Computed values

r2SCAN on r2SCAN+rVV10 geometries run on clean C54 TiSi2(001) surface, intact adsorbed SiCl2, coverage 0.64 per nm² (remark: the thin slab distorts; the surface is metastable, as it has a lower form; at best metastable, as a reacted form is lower) finished: work function with the adsorbate present = 3.98 eV
r2SCAN on r2SCAN+rVV10 geometries run on bare Mo(110) surface, reacted SiH3Cl (split into SiH2 (on Mo), H (on Mo) and Cl (on Mo)), coverage 0.89 per nm² (remark: other products may be lower) finished: work function with the adsorbate present = 4.56 eV
r2SCAN on r2SCAN+rVV10 geometries run on bare W(110) surface, intact adsorbed MeSO3H, coverage 0.88 per nm² (remark: at best metastable, as a reacted form is lower) finished: work function with the adsorbate present = 4.63 eV